Calculated properties

We ran LDA on Cu$_{2}$O$_{3}$ (copper(III) oxide) (No. 43) and found that its average volume per atom is 9 A^3/atom.
We ran vdW-DF2 on Ta2MoPd (P4/mmm) and found that its formation energy is -0.2 eV/atom.
When VRuGe (P-6m2) is calculated with PET-MAD-S 1.6 (machine-learned potential), the average volume per atom is 14 A^3/atom.
When NbRu$_{3}$ (No. 194) is calculated with HSE06 (remark: doubtful: it includes the strain energy of another functional's geometry), the formation energy is -0.2 eV/atom.
We ran LDA on stannite Cu2HgSnTe4 and found that its average volume per atom is 29 A^3/atom.
When wurtzite AlAs (P63mc) is calculated with PBEsol, the G$_{VRH}$ is 37.96 GPa, the VRH-averaged elastic modulus E is 96.91 GPa, the c$_{11}$ is 128.1 GPa, the c$_{12}$ is 50.68 GPa, the c$_{13}$ is 36.45 GPa and the c$_{33}$ is 146.8 GPa. In the lab, AlAs (F-43m) shows a shear modulus of 44 GPa and a Young's modulus of 116 GPa.
When ordered In$_{0.5}$Al$_{0.5}$N (No. 122) is calculated with vdW-DF-cx, the average volume per atom is 13 A^3/atom.
When MgCu$_{2}$Se$_{2}$ (No. 166) is calculated with HSE06, the calculated smallest direct gap is 1.369 eV.
When CsHgInBr$_{6}$ (No. 149) is calculated with r2SCAN, the formation energy is -1.2 eV/atom.
We ran r2SCAN on KBeP (No. 187) and found that its lowest optical-branch frequency at the BZ center (negative for an imaginary mode) is 132.3 cm⁻¹, its average lattice thermal conductivity at room temperature is 16.34 W m-1 K-1, its basal-plane (⊥ c) lattice thermal conductivity at room temperature is 21.43 W m-1 K-1, its lattice thermal conductivity κ$_{L}$ along c at room temperature is 6.138 W m-1 K-1 and its average κ$_{L}$ at room temperature (isotopically pure) is 16.64 W m-1 K-1.
When ZrTaGa (No. 129) is calculated with SevenNet-l3i5 (machine-learned potential), the c$_{11}$ is 125.1 GPa, the c$_{12}$ is 128.2 GPa, the c$_{13}$ is 92.71 GPa, the c$_{33}$ is 255.0 GPa and the c$_{44}$ is 45.75 GPa.
When CaHOF (No. 160) (+1.6% biaxial strain in the (0001) plane) is calculated with SevenNet-l3i5 (machine-learned potential), the E$_{strain}$ is 2.585 meV per atom and the average in-plane normal stress (+ tensile, − compressive) is 1.824 GPa.
When La$_{3}$In$_{2}$ (No. 71) (-1.2% biaxial strain in the (010) plane) is calculated with HSEsol+SOC, the calculated band gap is 0.0 eV.
We ran r2SCAN on Fr$_{2}$LuAgBr$_{6}$ (No. 225) (+1.5% uniaxial strain along [110]) and found that its lowest optical-branch frequency at the BZ center (negative for an imaginary mode) is 21.89 cm⁻¹, its mean clamped-ion dielectric constant is 3.422 and its direction-averaged n(0) is 1.850.
We ran rMGGAC on BaBi$_{2}$O$_{4}$ (No. 166) and found that its conduction-band effective mass is 1.63 m_0.
We ran r2SCAN0 on SbSI (P3m1) and found that its calculated smallest direct gap is 2.906 eV. When SbSI (phase not stated) is measured, the smallest direct gap is 2.03 eV (thermoabsorption).